Simulation summary

DFT-LDA run on Nb3Se2Te4 in P3m1, under an applied pressure of 2 GPa finished: atomic volume = 22.9 Å^3/atom
WC run on Ag2CuIn in Imm2 finished: DOS near EF (about ±0.2 eV) = 0.294 states/eV per atom, mean Fermi velocity ⟨vF⟩ = 12.11 10⁵ m/s
LAK run on AgCuSb in F-43m, (001) plane strained biaxially by -4.5% finished: atomic volume = 20.5 Å^3/atom
r2SCAN meta-GGA run on MgAuZn2 in P4/mmm finished: wavenumber of the lowest-lying optical phonon at the Brillouin zone centre (negative if imaginary) = 84.83 cm-1, ρab (phonon-limited, 300 K) = 6.507 micro-ohm cm, c-axis resistivity due to electron-phonon scattering at 300 K = 7.114 micro-ohm cm, λe-ph = 0.469, average distance an electron travels between collisions at 300 K = 13.09 nm